r2SCAN gives HfZrZn$_{2}$Ga$_{2}$ (P$\bar{3}$m1) an imaginary dielectric function ε$_{2}$ (interband only) at 0.5 eV of 15, an imaginary dielectric function ε$_{2}$ (interband only) at 0.75 eV of 18, an imaginary dielectric function ε$_{2}$ (interband only) at 1 eV of 23, an imaginary dielectric function ε$_{2}$ (interband only) at 1.25 eV of 24, an imaginary dielectric function ε$_{2}$ (interband only) at 1.5 eV of 24 and an imaginary dielectric function ε$_{2}$ (interband only) at 2 eV of 20.

r2SCAN predicts that LaPtAl2Si (I4mm) has an imaginary dielectric function ε$_{2}$ (interband only) at 3 eV of 15 and an imaginary dielectric function ε$_{2}$ (interband only) at 5 eV of 8.6.

r2SCAN predicts that SrMnFeC$_{2}$ (I$\bar{4}$m2) has an imaginary dielectric function ε$_{2}$ (interband only) at 0.5 eV of 21, an imaginary dielectric function ε$_{2}$ (interband only) at 0.75 eV of 26, an imaginary dielectric function ε$_{2}$ (interband only) at 1 eV of 15, an imaginary dielectric function ε$_{2}$ (interband only) at 1.25 eV of 13, an imaginary dielectric function ε$_{2}$ (interband only) at 1.5 eV of 16 and an imaginary dielectric function ε$_{2}$ (interband only) at 2 eV of 14.

r2SCAN predicts that Sc5MgNi6 (Immm) has an imaginary dielectric function ε$_{2}$ (interband only) at 3 eV of 13 and an imaginary dielectric function ε$_{2}$ (interband only) at 5 eV of 11.

r2SCAN predicts that Hf$_{2}$CuBi (P2$_{1}$/m) has an imaginary dielectric function ε$_{2}$ (interband only) at 3 eV of 14 and an imaginary dielectric function ε$_{2}$ (interband only) at 5 eV of 12.

r2SCAN gives Sr$_{2}$Pd$_{2}$Ge (C2/c) an imaginary dielectric function ε$_{2}$ (interband only) at 0.5 eV of 50, an imaginary dielectric function ε$_{2}$ (interband only) at 0.75 eV of 25, an imaginary dielectric function ε$_{2}$ (interband only) at 1 eV of 23, an imaginary dielectric function ε$_{2}$ (interband only) at 1.25 eV of 22, an imaginary dielectric function ε$_{2}$ (interband only) at 1.5 eV of 17 and an imaginary dielectric function ε$_{2}$ (interband only) at 2 eV of 14.

r2SCAN gives Na$_{2}$CdPb (F$\bar{4}$3m) an imaginary dielectric function ε$_{2}$ (interband only) at 0.5 eV of 28, an imaginary dielectric function ε$_{2}$ (interband only) at 0.75 eV of 26, an imaginary dielectric function ε$_{2}$ (interband only) at 1 eV of 22, an imaginary dielectric function ε$_{2}$ (interband only) at 1.25 eV of 18, an imaginary dielectric function ε$_{2}$ (interband only) at 1.5 eV of 16 and an imaginary dielectric function ε$_{2}$ (interband only) at 2 eV of 37.

r2SCAN gives NdNiSi$_{2}$ (Cmcm) an imaginary dielectric function ε$_{2}$ (interband only) at 3 eV of 14 and an imaginary dielectric function ε$_{2}$ (interband only) at 5 eV of 9.5.

r2SCAN predicts that CaCu$_{4}$Al$_{2}$ (I4/mmm) has an imaginary dielectric function ε$_{2}$ (interband only) at 0.5 eV of 76, an imaginary dielectric function ε$_{2}$ (interband only) at 0.75 eV of 63, an imaginary dielectric function ε$_{2}$ (interband only) at 1 eV of 30, an imaginary dielectric function ε$_{2}$ (interband only) at 1.25 eV of 18, an imaginary dielectric function ε$_{2}$ (interband only) at 1.5 eV of 24 and an imaginary dielectric function ε$_{2}$ (interband only) at 2 eV of 13.

r2SCAN gives MgTi$_{2}$Pd$_{8}$ (C2/m) an imaginary dielectric function ε$_{2}$ (interband only) at 3 eV of 20 and an imaginary dielectric function ε$_{2}$ (interband only) at 5 eV of 6.1.

r2SCAN predicts that TiCuAu$_{2}$ (Pmmn) has an imaginary dielectric function ε$_{2}$ (interband only) at 0.5 eV of 58, an imaginary dielectric function ε$_{2}$ (interband only) at 0.75 eV of 34, an imaginary dielectric function ε$_{2}$ (interband only) at 1 eV of 32, an imaginary dielectric function ε$_{2}$ (interband only) at 1.25 eV of 28, an imaginary dielectric function ε$_{2}$ (interband only) at 1.5 eV of 26 and an imaginary dielectric function ε$_{2}$ (interband only) at 2 eV of 15.

r2SCAN predicts that Sr3In4Ge2 (C2/m) has an imaginary dielectric function ε$_{2}$ (interband only) at 0.5 eV of 14, an imaginary dielectric function ε$_{2}$ (interband only) at 0.75 eV of 12, an imaginary dielectric function ε$_{2}$ (interband only) at 1 eV of 12, an imaginary dielectric function ε$_{2}$ (interband only) at 1.25 eV of 14, an imaginary dielectric function ε$_{2}$ (interband only) at 1.5 eV of 21 and an imaginary dielectric function ε$_{2}$ (interband only) at 2 eV of 29.

r2SCAN gives CoPt4Be (P4/mmm) an imaginary dielectric function ε$_{2}$ (interband only) at 0.5 eV of 77, an imaginary dielectric function ε$_{2}$ (interband only) at 0.75 eV of 59, an imaginary dielectric function ε$_{2}$ (interband only) at 1 eV of 40, an imaginary dielectric function ε$_{2}$ (interband only) at 1.25 eV of 35, an imaginary dielectric function ε$_{2}$ (interband only) at 1.5 eV of 29 and an imaginary dielectric function ε$_{2}$ (interband only) at 2 eV of 22.

r2SCAN gives YRh$_{3}$B$_{2}$ (P6/mmm) an imaginary dielectric function ε$_{2}$ (interband only) at 0.5 eV of 43, an imaginary dielectric function ε$_{2}$ (interband only) at 0.75 eV of 38, an imaginary dielectric function ε$_{2}$ (interband only) at 1 eV of 27, an imaginary dielectric function ε$_{2}$ (interband only) at 1.25 eV of 28, an imaginary dielectric function ε$_{2}$ (interband only) at 1.5 eV of 25 and an imaginary dielectric function ε$_{2}$ (interband only) at 2 eV of 15.

r2SCAN predicts that Au3GeBi2 (Imm2) has an imaginary dielectric function ε$_{2}$ (interband only) at 3 eV of 12 and an imaginary dielectric function ε$_{2}$ (interband only) at 5 eV of 5.4.

r2SCAN predicts that Mg$_{6}$RhPt$_{2}$ (P$\bar{3}$m1) has an imaginary dielectric function ε$_{2}$ (interband only) at 3 eV of 9.2 and an imaginary dielectric function ε$_{2}$ (interband only) at 5 eV of 5.1.

r2SCAN gives Sc4Pd2PtAu (R-3m) an imaginary dielectric function ε$_{2}$ (interband only) at 3 eV of 4.3 and an imaginary dielectric function ε$_{2}$ (interband only) at 5 eV of 13.

r2SCAN predicts that Sc$_{4}$AuPSe$_{2}$ (P2/m) has an imaginary dielectric function ε$_{2}$ (interband only) at 3 eV of 8.0 and an imaginary dielectric function ε$_{2}$ (interband only) at 5 eV of 9.0.

r2SCAN gives Ba$_{2}$EuReO$_{6}$ (I4/m) an imaginary dielectric function ε$_{2}$ (interband only) at 3 eV of 0.08 and an imaginary dielectric function ε$_{2}$ (interband only) at 5 eV of 3.1.

r2SCAN gives CaPd2AsP (I4/mmm) an imaginary dielectric function ε$_{2}$ (interband only) at 0.5 eV of 71, an imaginary dielectric function ε$_{2}$ (interband only) at 0.75 eV of 56, an imaginary dielectric function ε$_{2}$ (interband only) at 1 eV of 35, an imaginary dielectric function ε$_{2}$ (interband only) at 1.25 eV of 23, an imaginary dielectric function ε$_{2}$ (interband only) at 1.5 eV of 19 and an imaginary dielectric function ε$_{2}$ (interband only) at 2 eV of 11.

r2SCAN predicts that Hf$_{4}$Ru$_{5}$Sn (P4/mmm) has an imaginary dielectric function ε$_{2}$ (interband only) at 3 eV of 19 and an imaginary dielectric function ε$_{2}$ (interband only) at 5 eV of 13.

r2SCAN predicts that TiWTc (Cmcm) has an imaginary dielectric function ε$_{2}$ (interband only) at 0.5 eV of 31, an imaginary dielectric function ε$_{2}$ (interband only) at 0.75 eV of 23, an imaginary dielectric function ε$_{2}$ (interband only) at 1 eV of 25, an imaginary dielectric function ε$_{2}$ (interband only) at 1.25 eV of 29, an imaginary dielectric function ε$_{2}$ (interband only) at 1.5 eV of 27 and an imaginary dielectric function ε$_{2}$ (interband only) at 2 eV of 33.

r2SCAN+rVV10 gives PdTe$_{5}$ (P2/m) an imaginary dielectric function ε$_{2}$ (interband only) at 3 eV of 7.3 and an imaginary dielectric function ε$_{2}$ (interband only) at 5 eV of 2.6.

r2SCAN gives La$_{2}$PdGe (P2$_{1}$/m) an imaginary dielectric function ε$_{2}$ (interband only) at 3 eV of 9.4 and an imaginary dielectric function ε$_{2}$ (interband only) at 5 eV of 7.9.

r2SCAN predicts that TiPd$_{8}$Sb$_{2}$ (C2/m) has an imaginary dielectric function ε$_{2}$ (interband only) at 3 eV of 16 and an imaginary dielectric function ε$_{2}$ (interband only) at 5 eV of 6.7.

r2SCAN predicts that YSc4In15 (P4/mmm) has an imaginary dielectric function ε$_{2}$ (interband only) at 0.5 eV of 39, an imaginary dielectric function ε$_{2}$ (interband only) at 0.75 eV of 20, an imaginary dielectric function ε$_{2}$ (interband only) at 1 eV of 41, an imaginary dielectric function ε$_{2}$ (interband only) at 1.25 eV of 44, an imaginary dielectric function ε$_{2}$ (interband only) at 1.5 eV of 40 and an imaginary dielectric function ε$_{2}$ (interband only) at 2 eV of 27.

r2SCAN gives Ca2Ir3Ge5 (Ibam) an imaginary dielectric function ε$_{2}$ (interband only) at 3 eV of 12 and an imaginary dielectric function ε$_{2}$ (interband only) at 5 eV of 11.

r2SCAN gives Ag8GaAl4 (Amm2) an imaginary dielectric function ε$_{2}$ (interband only) at 3 eV of 11 and an imaginary dielectric function ε$_{2}$ (interband only) at 5 eV of 3.5.

r2SCAN gives YMgB$_{14}$ (Imma) an imaginary dielectric function ε$_{2}$ (interband only) at 3 eV of 4.6 and an imaginary dielectric function ε$_{2}$ (interband only) at 5 eV of 9.6.

r2SCAN+rVV10 predicts that BaYbCdP$_{2}$ (Cmc2$_{1}$) has an imaginary dielectric function ε$_{2}$ (interband only) at 3 eV of 10 and an imaginary dielectric function ε$_{2}$ (interband only) at 5 eV of 9.5.

r2SCAN gives YRu$_{4}$B$_{4}$ (I4$_{1}$/acd) an imaginary dielectric function ε$_{2}$ (interband only) at 3 eV of 17 and an imaginary dielectric function ε$_{2}$ (interband only) at 5 eV of 9.1.

r2SCAN predicts that Ba$_{2}$AuIn$_{5}$ (Cmcm) has an imaginary dielectric function ε$_{2}$ (interband only) at 0.5 eV of 65, an imaginary dielectric function ε$_{2}$ (interband only) at 0.75 eV of 52, an imaginary dielectric function ε$_{2}$ (interband only) at 1 eV of 31, an imaginary dielectric function ε$_{2}$ (interband only) at 1.25 eV of 35, an imaginary dielectric function ε$_{2}$ (interband only) at 1.5 eV of 26 and an imaginary dielectric function ε$_{2}$ (interband only) at 2 eV of 21.